{"formula": "cubic LaCr4Cu3O12", "sg": "Im-3", "case": "N_{O} center, 1 in 24", "xc": "r²SCAN+rVV10", "remark": "doubtful", "electronic DOS in a window of about ±0.4 eV centered on the Fermi energy [states/eV per atom]": 0.308, "spin polarization ratio near the Fermi energy [%]": 65.92, "net μ_spin per cell [μB]": 13, "largest atomic spin magnetic moment [μB]": 2.046}
{"formula": "C15 TiCr2", "case": "Sb_{Ti} center, 1 in 8", "xc": "BLYP", "electronic DOS in a window of about ±0.4 eV centered on the Fermi energy [states/eV per atom]": 0.817}
{"formula": "rhombohedral MoAl5", "sg": "R-3c", "case": "Zn_{Mo} center, 25% Zn", "xc": "DFT (r2SCAN)", "electronic DOS in a window of about ±0.4 eV centered on the Fermi energy [states/eV per atom]": 0.347}
{"formula": "cubic palladium diselenide", "xc": "rev-vdW-DF2", "electronic DOS in a window of about ±0.4 eV centered on the Fermi energy [states/eV per atom]": 0.573}
{"formula": "orthorhombic Zr3Ti4As4", "sg": "Immm", "case": "Ge_{As} center (8-fold site), 12.5% Ge", "xc": "r²SCAN+D3(BJ)-ATM+SOC", "electronic DOS in a window of about ±0.4 eV centered on the Fermi energy [states/eV per atom]": 0.637}
{"formula": "Nb2CSe2", "case": "Si_{C} center in a sheet, 1 in 9", "xc": "DFT (r2SCAN)", "electronic DOS in a window of about ±0.4 eV centered on the Fermi energy [states/eV per atom]": 0.202}
{"formula": "rhombohedral Sn2Te3", "sg": "R-3m", "case": "Se_{Te} center (3-fold site), 1 in 21", "xc": "r²SCAN+rVV10", "electronic DOS in a window of about ±0.4 eV centered on the Fermi energy [states/eV per atom]": 0.438}
{"formula": "trigonal La3IrIn3Sn2", "sg": "P31m", "xc": "N12", "electronic DOS in a window of about ±0.4 eV centered on the Fermi energy [states/eV per atom]": 0.510}
{"formula": "monoclinic CdAs4", "sg": "P2_1/c", "xc": "DFT (r2SCAN)", "electronic DOS in a window of about ±0.4 eV centered on the Fermi energy [states/eV per atom]": 0.064}
{"formula": "cubic TiCu5", "sg": "F-43m", "xc": "DFT (PBEsol)", "electronic DOS in a window of about ±0.4 eV centered on the Fermi energy [states/eV per atom]": 0.595, "GH [GPa]": 69.68, "Young's modulus E in the Hill approximation [GPa]": 182.8, "stiffness matrix element C11 [GPa]": 238.2, "stiffness matrix element C12 [GPa]": 123.1, "stiffness matrix element C44 [GPa]": 79.17}
{"formula": "hexagonal MoRu5", "sg": "P-6m2", "case": "Ni_{Ru} center (site 4 of 6), 3.33% Ni", "xc": "hybrid DFT (HSE06)", "electronic DOS in a window of about ±0.4 eV centered on the Fermi energy [states/eV per atom]": 0.711}
{"formula": "monoclinic Co2Cu3", "sg": "C2/m", "xc": "hybrid DFT (HSE06)", "electronic DOS in a window of about ±0.4 eV centered on the Fermi energy [states/eV per atom]": 0.293, "spin polarization ratio near the Fermi energy [%]": -25.82, "largest atomic spin magnetic moment [μB]": 2.022}
{"formula": "tetragonal Au5CuBi", "sg": "P4/mmm", "case": "Ag_{Bi} center, 1 in 4", "xc": "r²SCAN+SOC", "electronic DOS in a window of about ±0.4 eV centered on the Fermi energy [states/eV per atom]": 0.327}
{"formula": "hexagonal BaFe2Al9", "sg": "P6/mmm", "case": "Pt_{Fe} center, 1 in 4", "xc": "DFT (r2SCAN)", "electronic DOS in a window of about ±0.4 eV centered on the Fermi energy [states/eV per atom]": 0.411}
{"formula": "hexagonal scandium antimonide", "sg": "P6_3/mmc", "xc": "HSE03", "remark": "doubtful", "electronic DOS in a window of about ±0.4 eV centered on the Fermi energy [states/eV per atom]": 0.132}
{"formula": "rhombohedral Hf2Ti2CN3", "sg": "R3m", "case": "N_{i}^× center, 32-atom cell", "xc": "DFT (PBEsol)", "electronic DOS in a window of about ±0.4 eV centered on the Fermi energy [states/eV per atom]": 0.313}